Mg-Ti compound MgTi5 (P-6m2), (11-20) facet, 5.8 Å film by PET-OMat-S (machine-learned potential) => surface energy 1.56 J/m2
TaPt2 (I4/mmm) by AM05 => density of states within about 0.4 eV of the Fermi level 0.403 states/eV per atom
Y-Ir-Rh compound Y2IrRh (P4/mmm), Fe_Rh, 1 in 8 by r2SCAN => density of states within about 0.4 eV of the Fermi level 0.441 states/eV per atom, spin polarisation near the Fermi level -4.39 %, net spin moment of the cell 3.221 μB, largest spin moment on one atom 3.120 μB
Sb2Se2Te (R-3m), Ga_Sb, 1 in 26 by PBEsol (remark: doubtful: it includes the strain energy of another functional's geometry) => substitution energy -0.04 eV
MgPt4PdSb (P4/mmm), neutral Mg vacancy, 28-atom cell by PBEsol => density of states within about 0.4 eV of the Fermi level 0.570 states/eV per atom
SrBeAsH (P3m1), (11-20) surface, 4.0 Å film by r2SCAN => electron affinity 2.30 eV
Nb3Ge2 (P4/mbm), neutral Nb-on-Ge antisite, 30-atom cell by r2SCAN => density of states within about 0.4 eV of the Fermi level 0.527 states/eV per atom
Cu8P (I4/mmm), (100) surface, 11.3 Å film by vdW-DF2 => work function 4.50 eV